* rhombohedral Bi$_2$Se$_3$ [R-3m], sodium at an interstitial site (Na$_{\mathrm{i}}$): DD-RSH-CAM + a hydrogenic model with r2SCAN's band mass (remark: a lower state may be missing; spin-orbit coupling matters here, and is left out; this method missed its lab check) transition level ε(0/+1) measured from the VBM 0.75 eV, donor ionization energy (0/+1) 0.00 eV
* quartz (SiO$_2$) [P3$_2$21], hafnium–magnesium complex (HfSi–MgSi), in its lowest form at each charge: DD-r2SCAN (remark: the pair may not be bound; not checked against measurements) transition level ε(-2/-1) measured from the VBM 5.54 eV
* 4H-SiC [P6$_3$mc], magnesium–silicon complex (MgSi–SiC), on the quasi-cubic site of C and the quasi-cubic site of Si, net spin 1 μB at charge +1 and 0 μB at charge 0, in a metastable form at charge +1: DD-r2SCAN (remark: one charge is never the lowest (negative U)) transition level ε(0/+1) measured from the VBM 0.59 eV, donor ionization energy (0/+1) 2.92 eV
* alpha-Al$_2$O$_3$ [R-3c], magnesium–hydrogen complex (Mg$_{\mathrm{Al}}$–H$_{\mathrm{i}}$), net spin 0 μB at charge 0 and 1 μB at charge -1, in a metastable form at charge 0: r2SCAN meta-GGA (remark: one charge is never the lowest (negative U); this method missed its lab check) acceptor ionization energy (-1/0) 5.39 eV, transition level ε(-1/0) measured down from the CBM 1.76 eV
* monoclinic ZrO$_2$, carbon–yttrium complex (CO–YZr), in its lowest form at each charge: DD-r2SCAN (remark: not checked against measurements) transition level ε(+2/+3) measured from the VBM 3.21 eV, pressure dependence of the (+3/+2) level above E$_V$, d(E$_T$ − E$_V$)/dP -83 meV/GPa, d[E$_C$ − ε(+3/+2)]/dP 85 meV/GPa
* As on Mo's site in free-standing monolayer 2H-MoS2: dielectric-dependent range-separated hybrid r2SCAN (remark: such values missed their lab check) transition level ε(0/+1) measured from the VBM 0.55 eV, donor ionization energy (0/+1) 2.20 eV, CTL (+1/0) w.r.t. vacuum -6.11 eV, acceptor ionization energy (-1/0) 1.42 eV, transition level ε(-1/0) measured down from the CBM 1.33 eV, CTL (0/-1) w.r.t. vacuum -5.24 eV
* HfSiO$_4$ [I4$_1$/amd], tin dopant on a hafnium site (SnHf), net spin 1 μB at charge -1 and 0 μB at charge -2: DD-r2SCAN (remark: one charge is never the lowest (negative U)) transition level ε(-2/-1) measured from the VBM 5.92 eV, transition level ε(-2/-1) measured down from the CBM 2.67 eV
* Al$_7$BN$_8$ [Cm], manganese dopant on a boron site (MnB), an ordered alloy: DD-RSH-CAM (remark: less sure for a partly filled d or f shell; this method missed its lab check) transition level ε(0/+1) measured from the VBM 0.81 eV, donor ionization energy (0/+1) 5.08 eV, acceptor ionization energy (-1/0) 1.91 eV, transition level ε(-1/0) measured down from the CBM 3.99 eV